When RuPdGa2 (P4/mmm) is calculated with HSE06, the N(E) within ~0.2 eV of EF is 0.225 states/eV per atom.
We ran HSE06 on SrTeF6 (C2/m) (remark: without LO-TO splitting) and found that its highest optical phonon frequency at Γ is 568 1/cm.
When Sc2AsSe (R-3m) is calculated with LAK, the N(E) within ~0.2 eV of EF is 0.428 states/eV per atom and the avg. Fermi velocity vF is 5.402 10⁵ m/s.
We ran OFR2 on WVSi₂C₄ (#156) (remark: doubtful: it includes the strain energy of another functional's geometry) and found that its formation energy from the elements is 0.06 eV atom⁻¹.
We ran PET-OMat-S (machine-learned potential) on CaAgGa₂Si (#44) and found that its lowest zone-center optical phonon frequency (negative if imaginary) is 47.42 1/cm.
We ran HSE06 on Mg2HfZrN4 (P2/m) and found that its mean atomic volume is 11.3 Å3/atom.
When LiY2AuO2Te2 (P-4m2) (+2.4% uniaxial strain along [100]) is calculated with LDA, the lowest zone-center optical phonon frequency (negative if imaginary) is 36.53 1/cm.
We ran WC on Ga₅BP₆ (#25) and found that its effective mass of electrons is 0.50 m_0.